DFT results

According to rev-vdW-DF2//r²SCAN+rVV10, trisilylamine adsorbed on Si(100)-(2×1), with one Cl on each dimer atom (coverage 0.85 per nm², intact) (remark: not checked against measurements) has an adsorption energy (negative if bound) of -0.33 eV. At the RPBE-D3//r²SCAN+rVV10 level, C2H6 on α-cristobalite SiO2(101) with 4.9 single silanols per nm² (coverage 0.61 per nm², intact) (remark: the same calculation in r2SCAN+rVV10 missed its lab check) shows an adsorption energy (negative if bound) of -0.23 eV. At the RPBE//rev-vdW-DF2 level, BH2N(CH3)2 adsorbed on the Mo(110) surface (remark: the same calculation in rev-vdW-DF2 missed its lab check) shows an adsorption energy E_ads (negative = bound) of -1.35 eV and a reaction energy of formation from gaseous BH3, NH3, CH4 and H2 of -0.63 eV. At the RPBE-D3//r²SCAN+rVV10 level, Cr(CO)6 precursor or reactant on an unpassivated α-Al2O3(0001) surface (coverage 0.73 per nm², intact) (remark: not checked against measurements) shows an adsorption energy (negative if bound) of -0.80 eV. According to ωB97M-V//r²SCAN+rVV10, benzene adsorbed on hydroxylated monoclinic HfO2(-111), with 2.3 terminal OH and 2.3 bridging OH per nm² (coverage 0.76 per nm², intact) (remark: not checked against measurements) has an adsorption energy (negative if bound) of -0.77 eV. According to optB88-vdW//rev-vdW-DF2, CH2NH adsorbed on Ru(0001) (remark: the same calculation in rev-vdW-DF2 missed its lab check) has an adsorption energy E_ads (negative = bound) of -1.87 eV and a reaction energy to form it from the gases CH4, NH3 and H2 of 0.48 eV. According to RPBE-D3//r²SCAN+rVV10, BuSH adsorbed on hydroxylated anatase TiO2(001), with 4.7 terminal OH per nm² (coverage 0.78 per nm², intact) (remark: not checked against measurements; the real surface's reconstruction is left out) has an adsorption energy (negative if bound) of -0.84 eV. At the RPBE level, SiH4 at bare θ-TaN(0001) with Ta termination (coverage 1.12 per nm², intact) (remark: the same calculation in r2SCAN+rVV10 missed its lab check; the surface is metastable, as it has a lower form; at best metastable, as a reacted form is lower in r2SCAN+rVV10) shows an adsorption energy (negative if bound) of -2.35 eV. At the rev-vdW-DF2//r²SCAN+rVV10 level, SiMe3(NMe2) adsorbed on amorphous Si2N2O with 1.7 NH2, 3.4 OH and 3.4 NH per nm² (coverage 0.85 per nm², intact) (remark: not checked against measurements; one small patch, and a learned potential made the glass; the surface is metastable, as it has a lower form) shows an adsorption energy (negative if bound) of -0.72 eV. According to r²SCAN+rVV10, H2 adsorbed on β-Si3N4(0001) with 6.0 NH2 and 6.0 NH per nm² (coverage 0.67 per nm², intact) (remark: not checked against measurements) has an adsorption energy (negative if bound) of -0.06 eV. According to optB88-vdW//rev-vdW-DF2, H2 adsorbed on Rh(111) with an I precoverage of 6.0 nm⁻² (1.01 nm² cell) (remark: the same calculation in rev-vdW-DF2 missed its lab check on clean surfaces) has an adsorption energy E_ads (negative = bound) of -0.20 eV.